With r2SCAN+rVV10 shifted to the HSE06 gap, we obtain for In2S3 (Imm2) a calculated offset of the absorption onset above the band gap of 0.29 eV, a direct absorption edge (α = 10 μm⁻¹) of 3.61 eV, an absorption coefficient at 589 nm from direct transitions of 0.97 per μm and an ideal solar cell efficiency for a 0.5 μm thick absorber with direct absorption only of 17.6 %.

With r²SCAN, we obtain for LiAg2RuF8 (P2/m) a net magnetization of 0.2 μB/atom.

Calculations on Tl2InGaBr6 (R-3) with r2SCAN+rVV10 yield an in-plane electron effective mass m*<sub>ab</sub> of 0.38 m₀ and an electron mass parallel to the c-axis of 0.55 m₀.

Calculations on tetragonal GaPdSc<sub>2</sub> (P4/mmm) with r²SCAN yield an elastic constant C<sub>11</sub> of 143 GPa, an elastic constant C<sub>12</sub> of 84.7 GPa, an elastic constant C<sub>13</sub> of 79.9 GPa, an elastic constant C<sub>33</sub> of 132 GPa, an elastic constant C<sub>44</sub> of 57.1 GPa and an elastic constant C<sub>66</sub> of 60.1 GPa.